Task: estimate the DFT-r2SCAN result for titanium disilicide (TiSi2) in C2/c, monoclinic.
Answer: density of states within about 0.4 eV of the Fermi level 0.263 states/eV per atom

Task: estimate the HISS result for Al8C3N4 in R-3m.
Answer: density of states within about 0.4 eV of the Fermi level 0.064 states/eV per atom

Q: What does DFT-HSE06 give for Ba5Au2Ga in I4/mcm?
A: The density of states within about 0.4 eV of the Fermi level is 0.836 states/eV per atom.

Q: What does v2-sregTM give for Hf_Cr in cubic Laves phase Cr2Nb (25% Hf doping)?
A: The density of states within about 0.4 eV of the Fermi level is 0.782 states/eV per atom.

Task: estimate the r2SCAN+rVV10 result for Al2NiPt in I-4m2, tetragonal.
Answer: density of states within about 0.4 eV of the Fermi level 0.251 states/eV per atom

Q: What does AM05 give for Ge2Mn3Sn in P6/mmm, hexagonal?
A: The density of states within about 0.4 eV of the Fermi level is 0.616 states/eV per atom, the spin polarisation near the Fermi level is -12.30 % and the largest spin moment on one atom is 2.101 μB.

Q: What does r2SCAN+D3(BJ)-ATM give for Al_In (4-fold site) in In2S4Sc in Imma, orthorhombic (1 out of 8)?
A: The density of states within about 0.4 eV of the Fermi level is 0.329 states/eV per atom.

Task: estimate the DFT-r2SCAN result for V_Y[0] (site 1 of 3) in Sb6ScY5 in C2/m, monoclinic (36 atoms/cell).
Answer: density of states within about 0.4 eV of the Fermi level 0.251 states/eV per atom